Crystal	Symmetry	Theory	Result	measured
SnRaSeS₂	Pnma, No. 62	HSE06+D3	theoretical lowest direct bandgap 1.07 eV; theoretical E_g (with SOC) 1.00 eV; energy relative to the most stable decomposition products 97 meV per atom	-
In₂Se₃	P6₃mc, No. 186	DFT (r2SCAN)	theoretical lowest direct bandgap 0.92 eV	In2Se3 (phase not stated): smallest direct gap = 1.42 eV (direct)